Within GGA-PBE, HfIn2SiO7 (Cm) is found to have an electron effective mass of 0.42 m0. A 2D sheet of tantalum carbosulfide was studied in GGA-PBEsol, where its density of states within about 0.4 eV of the Fermi energy equals 0.249 states/eV per atom. Within GGA-PBEsol, a (11-20) slab of AgCo (P-6m2) (6.7 Å film) is found to have a total magnetic moment per atom of 0.84 μB per atom. GaPO4 (I-4) was studied in SevenNet-l3i5 (machine-learned potential), where its formation energy per atom equals -2.13 eV/atom. Experiment gives GaPO4 (trigonal, P3121) a formation enthalpy of -1413 kJ/mol.